DFT results

According to r2SCAN+SOC, Pt2PdB (Cmcm) has a calculated bandgap energy of 0.00 eV.

At the DFT-HSE06 level, monoclinic intermetallic La2Lu2Co2Sn5 (Cm) shows a calculated bandgap energy of 0.00 eV.